compound & symmetry & case & method & result & experiment \\
\hline
ordered Al$_{1.5}$Ga$_{0.5}$O$_{3}$ & No. 146 & - & DFT-PBEsol & a-axis length 4.832 Å; unit-cell parameter c 13.12 Å; mass density 4.631 g cm⁻³; average nearest-neighbor distance 1.873 Å & - \\
ordered AlP$_{0.375}$As$_{0.625}$ & No. 160 & +1% isotropic strain within the (0001) plane & DFT-PBEsol & a-axis length 4.000 Å; unit-cell parameter c 77.20 Å; mass density 3.182 g cm⁻³; average nearest-neighbor distance 2.419 Å; distance from arsenic to the closest atom in its first coordination shell 2.454 Å; maximum distance from As to its first-shell neighbors 2.460 Å & - \\
BiCuH$_{4}$ & No. 65 & under 2 GPa pressure & PBE+D3(BJ) & a-axis length 6.129 Å; b lattice parameter 6.760 Å; unit-cell parameter c 3.063 Å; mass density 7.238 g cm⁻³; average nearest-neighbor distance 1.759 Å; distance from hydrogen to the closest atom in its first coordination shell 1.611 Å & - \\
Ag$_{3}$AuI$_{4}$In$_{4}$N$_{4}$ & No. 5 & [010] axis strained uniaxially by +1.2% & DFT-PBE & a-axis length 7.754 Å; b lattice parameter 13.15 Å; unit-cell parameter c 7.940 Å; mass density 6.332 g cm⁻³; average nearest-neighbor distance 2.336 Å; distance from gold to the closest atom in its first coordination shell 2.098 Å & - \\
Co$_{2}$O$_{4}$PtSn & No. 12 & +1.6% isotropic strain within the (001) plane & DFT-PBEsol & a-axis length 12.66 Å; b lattice parameter 2.946 Å; unit-cell parameter c 4.763 Å; mass density 9.362 g cm⁻³; average nearest-neighbor distance 1.953 Å; distance from cobalt to the closest atom in its first coordination shell 1.872 Å & - \\
Mo$_{3}$NbS$_{8}$ & No. 44 & [100] axis strained uniaxially by -1.6% & PBE+D3(BJ) & a-axis length 3.139 Å; b lattice parameter 23.86 Å; unit-cell parameter c 5.547 Å; mass density 5.093 g cm⁻³; average nearest-neighbor distance 2.402 Å; distance from niobium to the closest atom in its first coordination shell 2.426 Å & - \\
spinel GeNi$_{2}$O$_{4}$ & - & - & PBE+U & a-axis length 8.313 Å & a = 8.221 Å (spinel) \\
AgCu5Sn2 & Pm & +0.5% biaxial strain in the (001) plane & DFT (LDA) & a-axis length 4.853 Å; b lattice parameter 4.303 Å; unit-cell parameter c 5.444 Å; mass density 9.687 g cm⁻³; average nearest-neighbor distance 2.597 Å; distance from tin to the closest atom in its first coordination shell 2.655 Å & - \\